Simulation summary

Sr₂AgAuNi₂Si₄ (space group C222, No. 21) by PBEsol -> heat of formation -0.46 eV per atom
Mg₂ZnC₃N₆ (space group C2/m, No. 12) by LDA (remark: doubtful: it includes the strain energy of another functional's geometry) -> heat of formation -0.59 eV per atom
RhPt4Al5 (space group P4/mmm) by LAK -> heat of formation -0.97 eV per atom
V2W3 (space group R-3m) by MACE-MPA-0 (machine-learned potential) -> heat of formation -0.10 eV per atom
CuZn₂Ga (space group P4/mmm, No. 123) by r2SCAN+SOC -> heat of formation 0.02 eV per atom
GaB₃N₄ (space group Pm, No. 6) by LDA (remark: doubtful: it includes the strain energy of another functional's geometry) -> heat of formation -1.25 eV per atom
Mo₃Ag (space group Pm-3n, No. 223) by WC -> heat of formation 0.39 eV per atom
Cd2ZnS2Te (space group P3m1) by PBEsol -> heat of formation -0.50 eV per atom
Mg₅HgO₆ (space group P4/mmm, No. 123) by PBEsol -> heat of formation -2.28 eV per atom
ordered Ge₂.₅Sn₁.₅C₃ (space group Cm, No. 8) by r²SCAN -> heat of formation 0.70 eV per atom
hR24-tungsten triboride by HSE06 -> heat of formation -0.31 eV per atom
ordered Sn₀.₂₅Si₀.₃₇₅Ge₀.₃₇₅ (space group Pm, No. 6) by LAK (remark: doubtful: it includes the strain energy of another functional's geometry) -> heat of formation 0.14 eV per atom
NiIn₂ (space group P4/mmm, No. 123) by HSE06 -> heat of formation -0.16 eV per atom
B19 MoPt by revTPSS (remark: doubtful: it includes the strain energy of another functional's geometry) -> heat of formation -0.34 eV per atom
ordered In₀.₄Ga₀.₂Al₀.₄P (space group I-4m2, No. 119) by PBEsol -> heat of formation -0.37 eV per atom
MgHfIr₂ (space group Fm-3m, No. 225) by SevenNet-0 (machine-learned potential) -> heat of formation -0.80 eV per atom